Calculated properties

tetragonal Hf2Ir2Sn (P4/mbm) | DFT-r2SCAN | wavelength (dip in reflectance) 420 nm | reflectance (dip in reflectance) 47 %
orthorhombic BaCaInN (Cmcm) | r2SCAN+rVV10 | wavelength (dip in reflectance) 410 nm | reflectance (dip in reflectance) 31 %
cubic Sc2Ir6P (Fm-3m) | DFT-r2SCAN | wavelength (dip in reflectance) 390 nm | reflectance (dip in reflectance) 51 %
Ti2Ta3Ge3 (P63/mcm) | DFT-r2SCAN | wavelength (dip in reflectance) 390 nm | reflectance (dip in reflectance) 41 %
orthorhombic TiPdPt (Pnma) | DFT-r2SCAN | wavelength (dip in reflectance) 490 nm | reflectance (dip in reflectance) 51 %
orthorhombic Y2RhSb (Amm2) | DFT-r2SCAN | wavelength (dip in reflectance) 630 nm | reflectance (dip in reflectance) 45 %
monoclinic Zn5In (C2/m) | DFT-r2SCAN | wavelength (dip in reflectance) 670 nm | reflectance (dip in reflectance) 74 %
tetragonal SrAuAl6 (P4/mmm) | DFT-r2SCAN | wavelength (dip in reflectance) 650 nm | reflectance (dip in reflectance) 50 %
orthorhombic MgAg3ZnAl (Cmcm) | DFT-r2SCAN | wavelength (dip in reflectance) 470 nm | reflectance (dip in reflectance) 67 %
orthorhombic MoTe2 | r2SCAN+rVV10 | wavelength (dip in reflectance) 740 nm | reflectance (dip in reflectance) 38 %
trigonal Sr3Fe2PdO9 (P-3m1) | r2SCAN+U | wavelength (dip in reflectance) 680 nm | reflectance (dip in reflectance) 24 %
BaIrGe3 (I4mm) | DFT-r2SCAN | wavelength (dip in reflectance) 470 nm | reflectance (dip in reflectance) 40 %
rhombohedral SrHfAs2 (R3m) | r2SCAN+rVV10 | wavelength (dip in reflectance) 450 nm | reflectance (dip in reflectance) 29 %
cubic Pt6CuSn (Fm-3m) | DFT-r2SCAN | wavelength (dip in reflectance) 740 nm | reflectance (dip in reflectance) 62 %
Pd2InGa (P63/mmc) | DFT-r2SCAN | wavelength (dip in reflectance) 470 nm | reflectance (dip in reflectance) 55 %
tetragonal Sr2Ga7Si (P-4m2) | DFT-r2SCAN | wavelength (dip in reflectance) 540 nm | reflectance (dip in reflectance) 58 %
CaCuP2 (Fmm2) | DFT-r2SCAN | wavelength (dip in reflectance) 490 nm | reflectance (dip in reflectance) 30 %
ScHCl (R-3m) | r2SCAN+rVV10 | wavelength (dip in reflectance) 520 nm | reflectance (dip in reflectance) 31 %
cubic Mg3Ir2Si (Fd-3m) | DFT-r2SCAN | wavelength (dip in reflectance) 500 nm | reflectance (dip in reflectance) 45 %
cubic LaMgAgZn (F-43m) | DFT-r2SCAN | wavelength (dip in reflectance) 510 nm | reflectance (dip in reflectance) 49 %
orthorhombic HfBi (Pmmn) | r2SCAN+rVV10 | wavelength (dip in reflectance) 390 nm | reflectance (dip in reflectance) 44 %
cubic MgFe5 (F-43m) | DFT-r2SCAN | wavelength (dip in reflectance) 440 nm | reflectance (dip in reflectance) 54 %
BaZnSn (P-6m2) | DFT-r2SCAN | wavelength (dip in reflectance) 550 nm | reflectance (dip in reflectance) 32 %
orthorhombic Y3Mg2C (Cmmm) | DFT-r2SCAN | wavelength (dip in reflectance) 450 nm | reflectance (dip in reflectance) 40 %
cubic ScNiRuZn (F-43m) | DFT-r2SCAN | wavelength (dip in reflectance) 480 nm | reflectance (dip in reflectance) 47 %
orthorhombic BaBi3 (Cmcm) | r2SCAN+rVV10 | wavelength (dip in reflectance) 420 nm | reflectance (dip in reflectance) 44 %
tetragonal Ba4Sb2N (I4/mmm) | r2SCAN+rVV10 | wavelength (dip in reflectance) 390 nm | reflectance (dip in reflectance) 26 %
LiMgPd2Al2 (P-3m1) | DFT-r2SCAN | wavelength (dip in reflectance) 480 nm | reflectance (dip in reflectance) 31 %
orthorhombic Dy2Tl (Pmmn) | DFT-r2SCAN | wavelength (dip in reflectance) 400 nm | reflectance (dip in reflectance) 40 %
tetragonal Ag2CuSbS4 (I-42m) | DFT-r2SCAN | wavelength (dip in reflectance) 660 nm | reflectance (dip in reflectance) 17 %
tetragonal CaLa4S5 (I4/m) | r2SCAN+rVV10 | wavelength (dip in reflectance) 540 nm | reflectance (dip in reflectance) 12 %
CaPtSb (Pnma) | DFT-r2SCAN | wavelength (dip in reflectance) 600 nm | reflectance (dip in reflectance) 34 %